{"compound": "Ba2CdO3", "space_group": "Immm, orthorhombic", "method": "r2SCAN", "me* [m₀]": 0.38}
{"compound": "Cs2NaLiZn2Se4", "space_group": "C222", "method": "vdW-DF2", "me* [m₀]": 0.19}
{"compound": "silver(I) metaphosphate", "space_group": "C2/m, monoclinic", "method": "BEEF-vdW", "me* [m₀]": 0.41}
{"compound": "MgCdSi2P4", "space_group": "I-4, tetragonal", "method": "LDA", "me* [m₀]": 0.43}
{"compound": "SnPtO4", "space_group": "P2/m, monoclinic", "method": "LAK", "me* [m₀]": 0.44}
{"compound": "CdZn4SSe4", "space_group": "I-4m2, tetragonal", "method": "r2SCAN+rVV10", "me* [m₀]": 0.13}
{"compound": "LiCuAl2O4", "space_group": "R-3m, rhombohedral", "system": "periodic 1/1 multilayer", "method": "SOGGA", "me* [m₀]": 0.53}
{"compound": "Sc2InGa2N5", "space_group": "I4mm", "method": "LDA", "remark": "doubtful", "me* [m₀]": 0.11}
{"compound": "AgAlSiO4", "space_group": "I-4, tetragonal", "method": "SCAN", "me* [m₀]": 0.46}
{"compound": "KRb3Mg4Bi4", "space_group": "I4mm, tetragonal", "method": "PBEsol", "me* [m₀]": 0.06}
{"compound": "Ac4SeS3Te2", "space_group": "Cm, monoclinic", "method": "r2SCAN", "remark": "doubtful", "me* [m₀]": 0.59}
{"compound": "TlCdRhCl6", "space_group": "P312, trigonal", "method": "mBJ", "me* [m₀]": 2.42}
{"compound": "Y3NbO7", "space_group": "Cmcm, orthorhombic", "method": "r2SCAN+D3(BJ)-ATM", "remark": "doubtful", "me* [m₀]": 1.97}
{"compound": "MgGeS3", "space_group": "R-3, rhombohedral", "method": "LDA", "me* [m₀]": 0.45}
{"compound": "LiTaOsGe", "space_group": "F-43m, cubic", "method": "SCAN", "me* [m₀]": 0.36}
{"compound": "CaInAlCl6", "space_group": "P312, trigonal", "method": "HISS", "me* [m₀]": 0.88}
{"compound": "HgGaAlTe3Se", "space_group": "P1, triclinic", "method": "PBEsol", "remark": "doubtful", "me* [m₀]": 0.16}
{"compound": "Zn6Se5O", "space_group": "Pm, monoclinic", "method": "AM05", "me* [m₀]": 0.08}
{"compound": "BaSrC4", "space_group": "P-1, triclinic", "method": "TASK", "me* [m₀]": 0.55}
{"compound": "SnGe2S6", "space_group": "C2/c, monoclinic", "method": "AM05", "me* [m₀]": 0.44}
{"compound": "AgZn2InO4", "space_group": "I-42m, tetragonal", "method": "HISS", "me* [m₀]": 0.26}
{"compound": "Na2ZnSnS4", "space_group": "I-42m", "method": "r2SCAN+D3(BJ)+SOC", "me* [m₀]": 0.28}
{"compound": "LiIn3P2Se2", "space_group": "P-4m2, tetragonal", "method": "OFR2", "me* [m₀]": 0.11}
{"compound": "ZnIn2SSe3", "space_group": "P1, triclinic", "method": "WC", "me* [m₀]": 0.12}
{"compound": "Mg2SiGeAs4", "space_group": "I-4, tetragonal", "method": "mBJ+SOC", "me* [m₀]": 0.59}
{"compound": "Mg2AgInTe4", "space_group": "I-42m, tetragonal", "method": "LDA", "me* [m₀]": 0.10}
{"compound": "Ba5MgS6", "space_group": "C2/m, monoclinic", "method": "r2SCAN+D3(BJ)-ATM", "remark": "doubtful", "me* [m₀]": 0.48}
{"compound": "Al4P3As", "space_group": "P-4m2", "method": "rSCAN", "me* [m₀]": 0.31}
{"compound": "Ca2H2BrI", "space_group": "P4mm", "method": "r2SCAN+D3(BJ)", "me* [m₀]": 0.60}
{"compound": "K2GeH6", "space_group": "Fm-3m, cubic", "method": "PBEsol", "me* [m₀]": 0.39}
{"compound": "Ge7Si3", "space_group": "R3m, rhombohedral", "method": "PBEsol", "me* [m₀]": 0.21}
{"compound": "Mg3HgO4", "space_group": "C2/m", "method": "PBEsol", "me* [m₀]": 0.25}